{"formula": "Ca4Zn3Sn", "sg": "R-3m", "xc": "r²SCAN", "Sn-site V_zz [×10²¹ V/m²]": -0.03}
{"formula": "HfCo₂Ni", "sg": "P4/mmm, tetragonal", "xc": "r²SCAN", "Hf-site V_zz [×10²¹ V/m²]": -1.18, "η of the EFG at Hf": 0.00, "absolute value of eQV_zz/h at the hafnium nucleus [MHz]": 96.1, "Hf NQR frequency ν_NQR (highest line) [MHz]": 20.6, "Co-site V_zz [×10²¹ V/m²]": 3.21, "η of the EFG at Co": 0.17}